Simulation summary

According to DFT-r2SCAN, YCoSi (space group #129) has a volume of 17.5 Å³ per atom. At the DFT-r2SCAN level, Cs2AlHF4 (space group #62) shows a volume of 17.6 Å³ per atom.